Calculated properties

When substitutional strontium on the hafnium site neighboring a copper interstitial defect in m-hafnia (charge +2, spin 1/2, about C1 symmetry, nucleus: Hf with 7 O at 2.02 to 2.29 Å, 3.93 Å from the atom with the most spin) is calculated with HSE06 (remark: the isotropic part lacks core polarization), the ¹⁷⁷Hf Fermi contact hyperfine interaction is 6.78 MHz and the ¹⁷⁷Hf anisotropic hyperfine parameter b (A∥ = a + 2b) is 3.05 MHz. We ran PBEsol on HSE06 geometries on C on O's site next to Mg on Hf's site in HfZrO4 (Pc) (polar orthorhombic phase, Hf and Zr in alternate (001) planes, charge +1, spin 1/2, on the O site with 2 Hf and 1 Zr at a mean 2.11 Å, about C1 symmetry, nucleus: Hf with 6 O at 2.10 to 2.27 Å and 1 C at 2.26 Å, 2.26 Å from the atom with the most spin) (remark: this charge is never the stable one; the isotropic part lacks core polarization) and found that its ¹⁷⁷Hf Fermi contact hyperfine interaction is -5.26 MHz and its ¹⁷⁷Hf anisotropic hyperfine parameter b (A∥ = a + 2b) is 4.23 MHz.